Simulation summary

* MoNiLi$_{2}$O$_{4}$ (space group P2/c, No. 13): r²SCAN+U formation energy -1.9 eV per atom
* BiBaCs (space group P6$_{3}$/mmc, No. 194): r²SCAN+rVV10 formation energy -0.9 eV per atom
* SiBrF$_{3}$ (space group P2$_{1}$, No. 4): r²SCAN+rVV10 formation energy -2.8 eV per atom
* La$_{2}$Se$_{2}$S (space group Pnma, No. 62): HSE06 hybrid DFT formation energy -2.3 eV per atom